| Formula | Case | Theory | Remark | Result |
|---|---|---|---|---|
| interstitial B at the Σ5 (310)[001] symmetric tilt grain boundary in bcc Mo | one B atom per 0.31 nm² of boundary, pulled along its normal at 0 K with the lateral lattice held, 52-site bicrystal 5.2 Å across at its narrowest with boundaries 13 Å apart, strain counted from the clean bicrystal's length, tension positive | PBEsol | not fully relaxed | stress along the loading direction at 21% strain 22.3 GPa; stress along the loading direction at 24% strain 22.2 GPa |
| interstitial P at the Σ7 (321)[-111] symmetric tilt grain boundary in bcc W | boundary area 0.38 nm² per phosphorus atom, laterally clamped tension normal to the boundary at 0 K, bicrystal with 60 sites, least width 5.5 Å, boundary spacing 13 Å, clean bicrystal length as gauge length, tension counted positive | RPBE | not fully relaxed | stress along the loading direction at 18% strain 17.9 GPa; stress along the loading direction at 21% strain 16.6 GPa |
| perfect crystal of fluorite CoSi2 | strained in tension perpendicular to (111) at 0 K, lateral lattice vectors frozen, shear not allowed, minimal cell and hence no slip, tensile stress > 0 | RPBE | - | stress along the loading direction at 0% strain 0.3 GPa; stress along the loading direction at 3% strain 7.7 GPa; stress along the loading direction at 6% strain 13.0 GPa; stress along the loading direction at 9% strain 15.5 GPa; stress along the loading direction at 12% strain 17.8 GPa; stress along the loading direction at 15% strain 21.1 GPa |
| Σ19 (331)[1-10] symmetric tilt grain boundary in fcc Ir | 0 K tensile test along the boundary normal without Poisson contraction, 28-site bicrystal, smallest width 2.7 Å, boundary separation 13 Å, cutoff energy 450 eV, strain referenced to the pristine bicrystal length, tensile positive | r²SCAN | - | stress along the loading direction at 0% strain 0.1 GPa; stress along the loading direction at 3% strain 15.0 GPa; stress along the loading direction at 6% strain 26.1 GPa; stress along the loading direction at 9% strain 32.1 GPa; stress along the loading direction at 12% strain 33.7 GPa |